Computed values

At the r²SCAN+U, with Eu²⁺ and U = 5 eV level, tetragonal EuS3 (P-421m) shows a band gap calculated using r²SCAN+U with explicit 4f electrons of 1.07 eV. According to r²SCAN+U, with Eu²⁺ and U = 5 eV, hexagonal EuCl2 (P-62m) has a band gap calculated using r²SCAN+U with explicit 4f electrons of 2.76 eV. According to r²SCAN+U, with Eu²⁺ and U = 5 eV, orthorhombic LiEuBr3 (Pnma) has a band gap calculated using r²SCAN+U with explicit 4f electrons of 4.28 eV. According to r²SCAN+U, with Eu²⁺ and U = 5 eV, cubic LiEuH3 (Pm-3m) has a band gap calculated using r²SCAN+U with explicit 4f electrons of 0.56 eV. According to r²SCAN+U, with Eu²⁺ and U = 5 eV, orthorhombic EuH2 (Pnma) has a band gap calculated using r²SCAN+U with explicit 4f electrons of 1.70 eV. According to r²SCAN+U, with Yb³⁺ and U = 5 eV, tetragonal La2YbO4I (P4/mmm) (U: 5, valence: 3) has a band gap calculated using r²SCAN+U with explicit 4f electrons of 2.40 eV. At the r²SCAN+U, with Eu²⁺ and U = 5 eV level, tetragonal CaEu2H6 (I4/mmm) shows a band gap calculated using r²SCAN+U with explicit 4f electrons of 0.00 eV.